First-principles data

* Ba3Hf2TiP6 in C2/m: DFT (r2SCAN) mean bond length at the Ti site for 6-fold coordination 2.614 Å, mean bond length at the Hf site for 6-fold coordination 2.673 Å